Calculated properties

formula	space group	method	remark	heat of formation [eV atom⁻¹]
BiSbTe4	P-6m2	SevenNet-0 (machine-learned potential)	doubtful: it includes the strain energy of another functional's geometry	-0.1
InGa2AlO6	Cm	SevenNet-l3i5 (machine-learned potential)	-	-2.0